Simulation summary

compound & space group & system & functional & remark & semilocal ionization energy [eV] & electron affinity E$_{ea}$ calculated with a semilocal XC functional [eV] \\
\hline
RbLiO & Pnma & (001) surface & r²SCAN & - & 1.96 & -1.00 \\
Ga$_2$Cu$_2$Te$_3$Se (11-1) & C2, No. 5 & against: TiO2 & r²SCAN+rVV10 & - & 4.84 & 4.16 \\
CsAl3Sb2Te2 & I-4m2 & (100) surface & r²SCAN+rVV10 & - & 4.57 & 3.11 \\
Zn$_4$S$_3$Cl$_2$ (001) & I-4m2, No. 119 & against: ZnS & r²SCAN+rVV10 & - & 7.15 & 4.05 \\
Bi2SF4 & P-3m1 & (0001) surface & r²SCAN+rVV10 & about 1.8 eV less on a face of like energy & 8.99 & 6.57 \\
Cd$_4$NO$_3$F$_7$ (001) & C2/m, No. 12 & - & r²SCAN+D3 & - & 8.38 & 6.65 \\
GaSn3I5Cl4 & P-3 & (0001) surface & r²SCAN & about 1.5 eV less on a face of like energy & 7.71 & 5.35 \\
Ga$_9$Sb$_2$IO$_{20}$F$_4$ (010) & C2/m, No. 12 & - & r²SCAN+rVV10 & - & 8.30 & 6.90 \\
MoW$_3$Sn$_4$Ti$_6$O$_{32}$ (001) & P1, No. 1 & - & r²SCAN+rVV10 & from the mean of two unlike faces & 8.92 & 6.92 \\
ZrHf$_2$O$_6$ (010) & Pbcn, No. 60 & against: GaN & r²SCAN & about 0.9 eV less on a face of like energy & 7.58 & 2.49 \\
WCa$_3$Rb$_4$O$_8$ (10-10) & P6$_3$/mmc, No. 194 & - & r²SCAN+rVV10 & about 0.9 eV less on a face of like energy; a learned potential puts a cut that couldn't be used 0.06 J/m² lower & 3.96 & 1.33 \\
Mg$_{10}$Al$_3$O$_4$(NH)$_2$(CN$_2$)$_8$F (0001) & R3m, No. 160 & - & r²SCAN+rVV10 & - & 1.29 & 0.32 \\
HfSc$_2$O$_5$ (211) & P-1, No. 2 & against: GaAs & r²SCAN & about 0.3 eV less on a face of like energy & 6.82 & 2.30 \\
Zn$_3$RaO$_4$ (111) & P2/c, No. 13 & - & r²SCAN+rVV10 & - & 4.74 & 2.88 \\
GaZn$_{10}$CuS$_{12}$ (10-10) & P31m, No. 157 & against: water & r²SCAN & - & 4.87 & 3.94 \\
Cr$_2$Sc$_2$GeO$_{11}$ (0001) & R-3, No. 148 & - & r²SCAN+rVV10 & - & 9.24 & 7.12 \\